Calculated properties

[PBEsol ΔSCF on r2SCAN+rVV10 geometries] monoclinic HfO2(-111) hydroxylated to 2.3 bridged and 2.3 terminal OH groups/nm², Cl atom (in CH3Cl2Si; bonded to Si, and to Hf of the surface) of reacted SiMeCl3 (split into CH3Cl2Si (on Hf and O) and Cl (on Hf)), adsorption density 0.76 nm⁻² (remark: not checked against measurements; other products may be lower): core-level Cl 2p3/2 binding-energy shift (relative to Cl bonded to Si in gaseous SiMeCl3) = -1.18 eV
[r2SCAN] a-GaZnO (Ga:Zn = 1:1), O atom (bonded to 2 Ga and 1 Zn; to 3 Ga without the defect; 3.99 Å from the defect) at interstitial H (charge -1; as a hydroxyl; nearest metals Zn at 2.2 Å, Zn at 2.3 Å, Zn at 2.4 Å, Zn at 2.5 Å and Zn at 2.8 Å) (remark: such values missed their lab check; a learned potential made the glass; metals trap two of the electrons; includes a lasting rearrangement of the glass): ¹⁷O QCC (C_Q) = -4.36 MHz, electric field gradient asymmetry parameter = 0.36
[r2SCAN+rVV10] α-cristobalite SiO2(101) with 2.4 OSiMe3 and 2.4 OH per nm², C atom (in a molecule with no bond to the surface; bonded to 4 C) of intact adsorbed tBuCOOH, coverage 0.61 per nm² (remark: one of several forms of this termination; at best metastable, as a reacted form is lower): shortest C–C bond length = 1.52 angstrom, d_max(C–C) = 1.54 angstrom, vertical offset Δz from the highest non-H atom of the pre-adsorption surface = 1.2 angstrom
[HSE06 on r2SCAN+rVV10 geometries] wurtzite GaN with Li on 8.33% of the cation sites and Zr on 16.7% of the cation sites, stress-free, one quasi-random Ga36Zr8Li4N48 cell, uniform polarization reversal through the layered hexagonal structure: theoretical E_gap (at the transition state) = 2.07 eV